{"formula": "Al3GaIn2As6", "sg": "#115", "xc": "r²SCAN", "wavenumber of the lowest-lying optical phonon at the Brillouin zone centre (negative if imaginary) [cm^-1]": 47.71, "mean phonon thermal conductivity κ_ph at a temperature of 300 K [W/mK]": 21.41, "κ_L perpendicular to c at room temperature [W/mK]": 25.36, "c-axis component of the lattice thermal conductivity tensor at room temperature [W/mK]": 13.51, "orientation-averaged phonon thermal conductivity at room temperature for isotopically pure material [W/mK]": 21.53}
{"formula": "SrMgO2", "sg": "P4/mmm", "xc": "rigid-ion Morse (force field)", "Voigt–Reuss–Hill shear modulus [GPa]": 54.96, "modulus of elasticity (Hill average) [GPa]": 138.3, "C11 [GPa]": 164.8, "C12 [GPa]": 78.62, "C13 [GPa]": 43.11, "C33 [GPa]": 200.5}